CoAlNi in No. 156 | SevenNet-0 (machine-learned potential) | lowest q = 0 optical phonon frequency ν_opt (minus sign if imaginary) 135.8 cm⁻¹
B3N2P in No. 38 | MACE-MPA-0+D3(BJ) (machine-learned potential) | lowest q = 0 optical phonon frequency ν_opt (minus sign if imaginary) -302.7 cm⁻¹
L12 La3In in Pm-3m, +1% biaxial strain in the (110) plane | MACE-MPA-0 (machine-learned potential) | lowest q = 0 optical phonon frequency ν_opt (minus sign if imaginary) 38.67 cm⁻¹
HCdOCl in No. 186 | DFT-PBE | lowest q = 0 optical phonon frequency ν_opt (minus sign if imaginary) 17.52 cm⁻¹ | ⟨ε_∞⟩ 3.470 | directionally averaged long-wavelength refractive index 1.863 | birefringence n_∥ − n_⊥ relative to the optic axis -0.119
MgSnN2 in No. 160 | PBE+D3 | lowest q = 0 optical phonon frequency ν_opt (minus sign if imaginary) 106.7 cm⁻¹
Co2GaAl in P4/mmm, +3% uniaxial strain along [110], other dimensions held | PET-OMat-S (machine-learned potential) | lowest q = 0 optical phonon frequency ν_opt (minus sign if imaginary) 161.7 cm⁻¹
In2SeS, sheet | DFT-PBE | lowest q = 0 optical phonon frequency ν_opt (minus sign if imaginary) 65.82 cm⁻¹
NaAgH2O2 in No. 6 | MACE-MPA-0 (machine-learned potential) | lowest q = 0 optical phonon frequency ν_opt (minus sign if imaginary) -116.7 cm⁻¹
Ge3Si in P3m1 | DFT-PBEsol | lowest q = 0 optical phonon frequency ν_opt (minus sign if imaginary) 59.14 cm⁻¹
Li8TiO6 in No. 148 | DFT-PBE | lowest q = 0 optical phonon frequency ν_opt (minus sign if imaginary) 195.2 cm⁻¹ | ⟨ε_∞⟩ 3.757 | directionally averaged long-wavelength refractive index 1.938 | birefringence n_∥ − n_⊥ relative to the optic axis 0.030
BaSrHf2O6 in No. 225 | DFT-PBEsol | lowest q = 0 optical phonon frequency ν_opt (minus sign if imaginary) -127.5 cm⁻¹ | ⟨ε_∞⟩ 4.581 | directionally averaged long-wavelength refractive index 2.140 | birefringence n_∥ − n_⊥ relative to the optic axis 0.000
Al2AsSb in No. 156, (0001) biaxial strain, ε = +2% | DFT-PBEsol | lowest q = 0 optical phonon frequency ν_opt (minus sign if imaginary) 51.63 cm⁻¹